Computed values

Within scalar-relativistic MP2, a neutral Mo atom interacting with a neutral Bi atom in vacuum (lowest electronic state found, relative to the separate atoms) (remark: not checked against measurements) is found to have an E_int at R = 1.1 Å of 199.1 eV. F_O in amorphous In-Ga-Zn-O (In:Ga:Zn = 2:1:2) (at an O site originally bonded to Zn at 1.98 Å, In at 2.08 Å, In at 2.09 Å, Fermi level at the conduction band minimum, against ½F2 and ½O2) was studied in HSE06 (relaxed in HSE06) (remark: a learned potential made the glass; not checked against measurements; one site in one model), where its defect formation energy, q = +1 equals -1.34 eV and its defect formation energy, q = -1 equals 0.20 eV. A metal with a share of the trapped electrons at an O vacancy (charge 0) in amorphous InGaZnO4 (cooled at 270 K/ps) was studied in LAK on r2SCAN geometries (remark: such values missed their lab check; a learned potential made the glass; some sites aren't minima in HSE06; some sites include a lasting rearrangement of the glass), where its mean abs(C_Q) of ⁶⁷Zn for 11 sites with Zn as that atom equals 25.9 MHz, its ⁶⁷Zn C_Q magnitude (min of 11 Zn sites) equals 9.3 MHz, its maximum absolute nuclear quadrupole coupling constant C_Q of zinc-67 among 11 sites where that atom is zinc equals 47.5 MHz and its 1σ variation over 11 Zn sites in the unsigned ⁶⁷Zn NMR quadrupolar coupling C_Q equals 12.8 MHz. Within rev-vdW-DF2, the band of the Ge-H stretch of GeH bonded to three Ge (one mode per cell) at the reacting site before the step Ge-H* + SiMe3(NMe2) → Ge-SiMe3* + HNMe2 on Ge(100)-(2×1)-H phase with all dimers doubly occupied as H–Ge–Ge–H (1.3 nm² cell) is found to have an average interatomic distance in the bonds that stretch of 1.557 Å. the gas-phase reaction WF6 + B(OH)(OSiH3)2 → W(OB(OSiH3)2)F5 + HF (second reactant: a molecular model of boron's hydroxyl; surface modeled: silica) was studied in ωB97X-D3(BJ), where its W–F bond distance (reacting bond, first reactant) equals 1.84 Å, its Mayer bond order in reactant 1 of the W–F bond involved in the reaction equals 1.09, its Hirshfeld partial charge on the W atom of the first reactant equals 0.99 e, its length of the reacting H–O bond in the second reactant equals 0.96 Å and its Mayer bond order of the reacting H-O bond in the second reactant equals 0.91. silver subfluoride (Ag2F) (P-3m1, #164) (r2SCAN structure) was studied in DFT-r2SCAN, where its specific Sharvin conductance, (0001) plane equals 0.159 ×10¹⁵ S/m², its specific Sharvin conductance, (10-10) plane equals 0.386 ×10¹⁵ S/m², its specific Sharvin conductance, (11-20) plane equals 0.394 ×10¹⁵ S/m² and its specific Sharvin conductance, (10-11) plane equals 0.361 ×10¹⁵ S/m². Within B2GP-PLYP-D3(BJ)//ωB97X-D3(BJ), gaseous CH3CCl3 (name: 1,1,1-trichloroethane) (remark: not checked against measurements) is found to have an ionization energy (adiabatic, cation in loosely held pieces) of 10.50 eV, an electron affinity (adiabatic, anion in loosely held pieces) of 0.88 eV and a VDE of the anion (dissociated into weakly bound fragments) of 3.92 eV. Within ωB97M-V//ωB97X-D3(BJ), the gas-phase dissociative ionization e⁻ + IrBr(CO)3 → Ir(CO)3⁺ + Br + 2 e⁻ (remark: not checked against measurements) is found to have a thermochemical threshold E_th(0 K) of 11.02 eV. Within LAK, F_i in an m-HfO2(010) stack between TiN(001) electrodes with 7.5 O/nm² in excess (0.6 Å from the electrode's outer plane at interface 1, 9.4×10¹³ per cm²) (remark: one site in one model; includes a wider rearrangement of the stack; only its sign was checked against measurements) is found to have a change in electron barrier height, ΔΦ_B,n (positive = higher EWF) of 0.16 eV. Within ωB97M-V//ωB97X-D3(BJ), gaseous CH3C(CH2)2 (remark: not checked against measurements) is found to have an adiabatic electron affinity of 0.50 eV. Within DFT-HSE06, a substitutional carbon impurity at the oxygen site in beta-Ga2O3 (on the O site with 3 Ga neighbours at a mean 1.87 Å, net spin 0 μB at charge +2 and 1 μB at charge +1, in a metastable form at charge +2) (remark: one charge is never the lowest (negative U); a lower electronic state was found; from an extrapolated curve; such barriers missed their lab check, and real ones can be far lower) is found to have a classical electron-capture energy barrier from the crossing of the configuration-coordinate curves, initial charge +2 of 0.22 eV. Within harmonic transition-state theory on RPBE//rev-vdW-DF2, the step CH3OH* + Cl* → CH3O* + HCl* on Ir(111) with a preadsorbed Cl coverage of 7.8 nm⁻² (1.03 nm² cell) (remark: the layer rearranges into a higher form than its reference, and a lower one may exist; the barrier may be too high, as the path starts above the reactants' lowest state; the search may have missed a lower arrangement of the layer) is found to have a log10(k_f/s⁻¹) at 200 °C, per site at unit coverages of 3.5, a log10(k_f/s⁻¹) at 300 °C, per site at unit coverages of 5.2, a log10(k_f/s⁻¹) at 400 °C, per site at unit coverages of 6.4 and a log10 of the reverse rate constant in s⁻¹ at 300 °C, per site at unit coverages of 6.9. aqueous-phase [PbF2(H2O)] (distorted trigonal pyramidal, singlet) was studied in B3LYP-D4/C-PCM with no outer waters, where its Pb–F bond length equals 2.208 Å and its Pb–O(water) bond distance equals 2.548 Å. Within r2SCAN+rVV10, an antiparallel bilayer of HfSe2 on ZrSe2 with its upper layer shifted 1/6 of the cell's long diagonal from AbC CbA stacking (sites lettered from the bottom, anions in capitals, strained to a common lattice, AbC AcB is at 1/3) (remark: not checked against measurements) is found to have a total energy relative to the AbC AcB stacking of 42.24 meV per unit cell, a d_int (distance between the layers' facing atomic planes) of 3.479 Å and an electrostatic potential difference (vacuum above minus vacuum below) of 48.1 mV. Within r2SCAN ΔSCF on r2SCAN+rVV10 geometries, a Si atom (in C2H7OSi; bonded to O and 2 C, and to O of the surface) of the adsorbed product of the step O-SiMe2(NMe2)* + H2O → O-SiMe2(OH)* + HNMe2 (earlier: SiMe2(NMe2)2 binds at O-H and loses NMe2 as HNMe2) on hydroxylated (-111) surface of monoclinic HfO2 with 2.3 terminal and 2.3 bridging OH groups per nm² (coverage 0.76 per nm²) (remark: not checked against measurements; the product may have lower forms) is found to have a ΔE_b(Si 2p3/2) vs. gas-phase (CH3)2Si[N(CH3)2]2 (Si bonded to 2 N and 2 C) of 0.67 eV, an initial-state part of the Si 2p3/2 shift (relative to Si bonded to 2 N and 2 C in gaseous SiMe2(NMe2)2) of 1.43 eV and a final-state (screening) part of the Si 2p3/2 shift (relative to Si bonded to 2 N and 2 C in gaseous SiMe2(NMe2)2) of -0.76 eV. One impact of a neutral 75 eV Ar atom on free monolayer of h-BN (incident along the normal, aimed at a point 0.1 Å from the highest B atom, on a line that passes 0.10 Å from B at the top and 1.38 Å from N at the top, slab at 0 K) was studied in r2SCAN+rVV10 on r2SCAN geometries (remark: not checked against measurements; one trajectory, not a mean), where its permanent energy change of the relaxed substrate and any sputtered or scattered species at rest, referenced to the unbombarded substrate and free projectile equals 16.35 eV.